Simulation summary

Ga2PAs (Cm)
functional: PBE
remark: doubtful: it includes the strain energy of another functional's geometry
E_f: -0.4 eV atom⁻¹